compound & space group & case & method & remark & result & lab value \\
\hline
C3Ga2Hf5 & C2/m, no. 12 & P incorporated on the C sublattice (PC) (site 2 of 2), 1/9 substitution & optPBE-vdW & doubtful: it includes the strain energy of another functional's geometry & substitution energy 0.84 eV & - \\
Fr2Pd3Te4 & Fmmm & - & MS0 & doubtful: it includes the strain energy of another functional's geometry & ΔEf -0.76 eV/atom & - \\
AlBaGeZn2 & I4mm, no. 107 & neutral Zn vacancy (VZn), pure-element reservoirs, 25-atom supercell & rev-vdW-DF2 & doubtful: it includes the strain energy of another functional's geometry & formation enthalpy 1.09 eV & - \\
TaNbW4 & P-3m1 & (10-10) surface, 11.7 Å film & SOGGA & doubtful: it includes the strain energy of another functional's geometry & surface energy 3.86 J m⁻² & - \\
elemental silicon & - & (311)-oriented surface, hydrogen-terminated film, 16.4 Å thick & HISS & - & computed minimum direct band gap 2.144 eV & bulk Si (Fd-3m): smallest direct gap 3.4 eV (298 K, at Γ) \\
ordered InAs0.8Sb0.2 & I-4, no. 82 & - & r2SCAN & - & V/N 29.8 Å³ per atom & - \\
MgO5SrZn3 & Cm, no. 8 & - & r2SCAN & doubtful & directionally averaged hole effective mass (harmonic mean) 0.943 m_e & - \\
Ca3Ga2O6 & I4/mmm & (101) surface, 3.7 Å film & LDA & - & computed minimum direct band gap 2.208 eV & - \\